DFT results

* orthorhombic CoO(OH) (Fdd2, No. 43): r²SCAN+rVV10 ρ 5.66 g cm⁻³, cohesive energy per atom 4.54 eV/atom [measured: CoO(OH) (R-3m): density 4.6 g/cm³]
* L12 Pd$_3$Pb: DFT-r2SCAN ρ 12.95 g cm⁻³, energy above the convex hull of competing phases -64 meV/atom, cohesive energy per atom 4.10 eV/atom, DOS at E$_F$ 0.17 per eV per atom [measured: density 13.32 g/cm³ (synthetic)]
* trigonal Ra$_2$BaPtTe$_2$ (P-3m1, No. 164): DFT-r2SCAN ρ 6.83 g cm⁻³, energy above the convex hull of competing phases 72 meV/atom, cohesive energy per atom 4.09 eV/atom
* Mn2SbI (P4mm): r²SCAN+rVV10 ρ 5.08 g cm⁻³, cohesive energy per atom 2.98 eV/atom
* monoclinic AlSeCl (P2$_1$/c, No. 14): r²SCAN+rVV10 ρ 2.98 g cm⁻³, energy above the convex hull of competing phases 28 meV/atom, cohesive energy per atom 3.94 eV/atom [measured: AlSeCl (monoclinic, P21/m): density 2.43 g/cm³]
* tetragonal AgAu$_2$SI (P4/nmm, No. 129): r²SCAN+rVV10 ρ 9.49 g cm⁻³, energy above the convex hull of competing phases 83 meV/atom, cohesive energy per atom 3.12 eV/atom
* tetragonal Pa$_3$Ge$_7$Si$_2$ (P4/mmm, No. 123): DFT-r2SCAN ρ 9.25 g cm⁻³, energy above the convex hull of competing phases 14 meV/atom, cohesive energy per atom 5.03 eV/atom, DOS at E$_F$ 0.59 per eV per atom
* CrVF5 (C2/c): DFT-PBE ρ 3.27 g cm⁻³, energy above the convex hull of competing phases 69 meV/atom, cohesive energy per atom 4.77 eV/atom, DOS at E$_F$ 0.81 per eV per atom
* tetragonal InVCl$_2$F$_2$ (P4/mmm, No. 123): r²SCAN+U ρ 3.64 g cm⁻³, energy above the convex hull of competing phases 65 meV/atom
* RbAl2I7 (I41): DFT-PBE ρ 1.85 g cm⁻³, energy above the convex hull of competing phases 15 meV/atom, cohesive energy per atom 2.55 eV/atom
* CsAuO2 (Pnma): DFT-PBE ρ 5.67 g cm⁻³, energy above the convex hull of competing phases 13 meV/atom, cohesive energy per atom 3.31 eV/atom
* orthorhombic Rh$_3$P (Cmcm, No. 63): DFT-r2SCAN ρ 10.09 g cm⁻³, energy above the convex hull of competing phases 98 meV/atom, cohesive energy per atom 5.46 eV/atom, DOS at E$_F$ 0.72 per eV per atom
* ScPt2Sn (Fm-3m): DFT-r2SCAN ρ 12.98 g cm⁻³, cohesive energy per atom 5.59 eV/atom, DOS at E$_F$ 0.47 per eV per atom
* trigonal BaAlSiH (P3m1, No. 156): DFT-r2SCAN ρ 3.78 g cm⁻³, energy above the convex hull of competing phases -75 meV/atom, cohesive energy per atom 3.70 eV/atom
* monoclinic KTl$_2$InF$_6$ (P2$_1$/c, No. 14): DFT-r2SCAN ρ 6.00 g cm⁻³, energy above the convex hull of competing phases -8 meV/atom, cohesive energy per atom 3.81 eV/atom
* monoclinic KLiPtSe$_3$ (C2/m, No. 12): DFT-PBE ρ 4.85 g cm⁻³, energy above the convex hull of competing phases 59 meV/atom, cohesive energy per atom 3.41 eV/atom
* cubic Rb$_2$KFeF$_6$: DFT-r2SCAN ρ 3.62 g cm⁻³, energy above the convex hull of competing phases -16 meV/atom, cohesive energy per atom 4.16 eV/atom
* BaRuTeO6 (P312): DFT-r2SCAN ρ 5.53 g cm⁻³, energy above the convex hull of competing phases -12 meV/atom, cohesive energy per atom 4.78 eV/atom
* BaCeTi2O6 (P4/mmm): DFT-PBE ρ 6.19 g cm⁻³, energy above the convex hull of competing phases -2 meV/atom, cohesive energy per atom 6.69 eV/atom, DOS at E$_F$ 0.89 per eV per atom
* cubic Cs$_2$HgSnF$_6$ (Fm-3m, No. 225): DFT-r2SCAN ρ 4.95 g cm⁻³, cohesive energy per atom 3.66 eV/atom
* monoclinic KVP$_2$S$_7$ (C2, No. 5): DFT-r2SCAN ρ 2.34 g cm⁻³, energy above the convex hull of competing phases -26 meV/atom, cohesive energy per atom 3.75 eV/atom
* orthorhombic CrSeI (Pmmn, No. 59): r²SCAN+rVV10 ρ 5.21 g cm⁻³, energy above the convex hull of competing phases 6 meV/atom, cohesive energy per atom 3.38 eV/atom
* tetragonal VMnSb$_4$ (I422, No. 97): DFT-r2SCAN ρ 7.73 g cm⁻³, energy above the convex hull of competing phases 143 meV/atom, cohesive energy per atom 3.04 eV/atom, DOS at E$_F$ 0.63 per eV per atom
* orthorhombic Co$_2$Mn$_3$O$_8$ (Pmn2$_1$, No. 31): r²SCAN+U ρ 5.18 g cm⁻³, energy above the convex hull of competing phases -9 meV/atom [measured: density 5.13 g/cm³ (orthorhombic)]